DFT results

| Compound | Case | Functional | Remark | Result |
|---|---|---|---|---|
| amorphous oxide of In and Zn in the atomic ratio 1:1 | Zn atom (neighbours O at 1.84, 1.89 and 2.01 Å; nearest metal Zn at 2.82 Å; 2.4 Å from the defect) at an O vacancy (charge +1; the missing O was bonded to 1 In and 3 Zn; nearest metals In at 1.7 Å, Zn at 2.2 Å, Zn at 2.4 Å, Zn at 2.9 Å and Zn at 3.3 Å) | r2SCAN meta-GGA | not checked against measurements; a learned potential made the glass; it may ionize in a larger cell; the isotropic part lacks core polarization; this form is never the stable one in HSE06 | isotropic ⁶⁷Zn hyperfine coupling 8.2 MHz; principal ⁶⁷Zn hyperfine value (smallest in size) 1.6 MHz; principal ⁶⁷Zn hyperfine value (middle in size) 6.6 MHz; principal ⁶⁷Zn hyperfine value (largest in size) 16.3 MHz |
| amorphous Si3N4 with 4.3 NH2 and 4.3 NH per 100 Å² of surface | reaction [CH2O3S]H* + RuO4 → [CH2O3S]ORuO2(OH)* at a full inhibitor layer of methanesulfonic acid (bound by MeSO3H + NH2* → CH3SO3* + NH3; 3.4 per nm²), less one molecule per cell,, 1.16 nm² cell, gas at 10 Pa | transition-state theory on r2SCAN+rVV10 | not checked against measurements; an unconfirmed saddle; its edge-sharing tetrahedra may be unusually reactive; one patch of a glass that a learned potential made; the slab has a lower form; with estimated vibrations | log10 of the net rate per site in s⁻¹, ignoring competing reactions (150 °C) -7.4; log10 of the net rate per site in s⁻¹, ignoring competing reactions (250 °C) -6.0; log10 of the net rate per site in s⁻¹, ignoring competing reactions (350 °C) -5.4 |
| GaN (P63mc) with Ge on 6.25% of the N sites (2.7×10²¹ cm⁻³) | periodic array of neutral dopants, at the undoped r2SCAN lattice, no spin-orbit coupling | r2SCAN meta-GGA | not checked against measurements; the valence band edge is ill-defined | calculated mean energy of the lowest minority-spin Ge p level in the gap (above the valence band edge) 0.55 eV; calculated bottom of the lowest minority-spin Ge p level in the gap (above the valence band edge) -0.31 eV; calculated top of the lowest minority-spin Ge p level in the gap (above the valence band edge) 1.02 eV; filling of the lowest minority-spin Ge p level in the gap 100 %; share on Ge of the lowest minority-spin Ge p level in the gap 30 % |
| gaseous ZnEt(NHtBu)⁺ | doublet, cation of: (tert-butylamido)(ethyl)zinc | ωB97X-D3(BJ) | - | Hirshfeld charge on the Zn atom 0.61 e; Hirshfeld charge on the ethyl ligand -0.07 e; Hirshfeld charge on the tert-butylamido ligand 0.47 e; Hirshfeld spin population on the Zn atom 0.05; Hirshfeld spin population on the ethyl ligand -0.01; Hirshfeld spin population on the tert-butylamido ligand 0.96 |
| the reaction CH3CCH* → CH3CC* + H* on Si-terminated hexagonal MoSi2(10-11) | - | RPBE//rev-vdW-DF2 | a much lower path may exist | activation barrier from the adsorbed reactant 1.62 eV; energy of the transition state relative to the gas-phase reactant -0.09 eV |
| heavily doped Si (Fd-3m) with N substituting for 1.85% of the host atoms (9.2×10²⁰ cm⁻³) | periodic array of neutral dopants, at the undoped r2SCAN lattice, site symmetry 3m, no spin-orbit coupling | r2SCAN meta-GGA | not checked against measurements; another form is close in energy, and other methods may prefer it | shift on doping of the lowest level into which the valence band edge splits (minority spin) -0.041 eV; spectral weight of the lowest level into which the valence band edge splits (minority spin) 79 %; shift on doping of the second-lowest level into which the valence band edge splits (minority spin) 0.072 eV; spectral weight of the second-lowest level into which the valence band edge splits (minority spin) 10 % |
| fully passivated Si(100)-2×1 with one NH2 on each dimer atom along one side of the row and one H on each along the other | band of the rock of NH2 bonded to Si (3 modes per cell) at the reacting site before the step N-H* + SiMe3(NMe2) → N-SiMe3* + HNMe2, 1.2 nm² cell | rev-vdW-DF2 | - | harmonic wavenumber (intensity-weighted mean) 838 cm-1 |
| homogeneous gas-phase protolytic reaction between TaBr5 and CH3OH producing Ta(CH3O)Br4 and HBr | - | ωB97M-V//ωB97X-D3(BJ) | this method missed its lab check on activation energies | activation enthalpy at 298 K (from separated reactants, singlet path) -12.6 kJ/mol |